With HSE06 on r²SCAN+rVV10 geometries, we obtain for a free-standing (111) film of 2 cation layers cut from polar orthorhombic (Pca21) HfO2 (polar axis c, with 4 × (O replaced by 2 F) on each face per 45 Å² cell, faces named by its polarization as cut) (remark: not checked against measurements) a bulk energy of the parent phase with respect to monoclinic P21/c bulk of 72.4 meV per cation. Calculations on the gas-phase reaction Ti(OMe)3(OtBu) → Ti(OH)(OMe)3 + Me2C=CH2 with ωB97M-V//PBE0-D3(BJ) (remark: not checked against measurements) yield a reaction enthalpy ΔH_r at T = 298 K of 73.0 kJ mol⁻¹, a Gibbs free energy change of the reaction at 298 K and 1 bar of 17 kJ mol⁻¹, a Gibbs free energy change of the reaction at 500 K and 1 bar of -24 kJ mol⁻¹ and a Gibbs free energy change of the reaction at 700 K and 1 bar of -64 kJ mol⁻¹.